DFT results

Ag7Al (Fm-3m), Si substituting for Al, 1 in 4 / MS-PBEl (remark: doubtful: it includes the strain energy of another functional's geometry) / energy of substitution: 1.2 eV